| formula | symmetry | method | result | observed |
|---|---|---|---|---|
| AlGa2O6Sc | R3 | MACE-MPA-0 (machine-learned potential) | Hill shear modulus 86.70 GPa; aggregate Young's modulus Y (VRH) 225.5 GPa; largest normal-mode wavenumber at the simulation cell's Brillouin-zone center 663.6 cm^-1; mixing energy relative to GaAlO3 and GaScO3 in the R32 structure 6.889 meV/atom; Poisson's ratio (Voigt–Reuss–Hill average) 0.300; polycrystalline longitudinal elastic wave velocity vl 7.748 km/s | - |
| CdMgO4Zn2 | Amm2 | MACE-MPA-0 (machine-learned potential) | Hill shear modulus 26.77 GPa; aggregate Young's modulus Y (VRH) 73.50 GPa | - |
| scandium aluminate | Imma | SevenNet-l3i5 (machine-learned potential) | Hill shear modulus 80.02 GPa; aggregate Young's modulus Y (VRH) 211.7 GPa; largest normal-mode wavenumber at the simulation cell's Brillouin-zone center 726.5 cm^-1; Poisson's ratio (Voigt–Reuss–Hill average) 0.323; polycrystalline longitudinal elastic wave velocity vl 8.659 km/s; polycrystalline shear wave velocity 4.431 km/s | ScAlO3 (Pnma): longitudinal speed of sound 9.25 km/s (polycrystal, bulk density 4.15 g/cm3), transverse speed of sound 4.86 km/s (polycrystal, bulk density 4.15 g/cm3); ScAlO3 (perovskite, Pnma): shear modulus 140 GPa (isotropic aggregate) |
| As6In7Sb | I-4m2 | GGA-PBEsol | Hill shear modulus 24.80 GPa; aggregate Young's modulus Y (VRH) 64.42 GPa; stiffness matrix element C11 91.68 GPa; stiffness matrix element C12 26.82 GPa; stiffness matrix element C13 42.42 GPa | - |
| Ta9FeCoS6 | P-6 | SevenNet-l3i5 (machine-learned potential) | Hill shear modulus 27.04 GPa; aggregate Young's modulus Y (VRH) 74.38 GPa; largest normal-mode wavenumber at the simulation cell's Brillouin-zone center 380.9 cm^-1; Poisson's ratio (Voigt–Reuss–Hill average) 0.375; polycrystalline longitudinal elastic wave velocity vl 3.608 km/s; polycrystalline shear wave velocity 1.612 km/s | - |
| Pd4S7Se | R3 | SevenNet-0 (machine-learned potential) | Hill shear modulus 6.97 GPa; aggregate Young's modulus Y (VRH) 20.39 GPa; largest normal-mode wavenumber at the simulation cell's Brillouin-zone center 302.0 cm^-1; Poisson's ratio (Voigt–Reuss–Hill average) 0.463; polycrystalline longitudinal elastic wave velocity vl 4.223 km/s; polycrystalline shear wave velocity 1.103 km/s | - |
| Mg2ZnCd3O6 | Cm | SevenNet-l3i5 (machine-learned potential) | Hill shear modulus 30.16 GPa; aggregate Young's modulus Y (VRH) 82.60 GPa; largest normal-mode wavenumber at the simulation cell's Brillouin-zone center 519.2 cm^-1; mixing energy relative to Mg5ZnO6 and ZnCd5O6 in the P31m structure 3.894 meV/atom; Poisson's ratio (Voigt–Reuss–Hill average) 0.369; polycrystalline longitudinal elastic wave velocity vl 5.283 km/s | - |
| AsIn2P | P3m1 | PET-OMAD-S+D3(BJ) (machine-learned potential) | Hill shear modulus 26.97 GPa; aggregate Young's modulus Y (VRH) 70.95 GPa; stiffness matrix element C11 102.2 GPa; stiffness matrix element C12 51.04 GPa; stiffness matrix element C13 38.01 GPa; stiffness matrix element C33 118.2 GPa | - |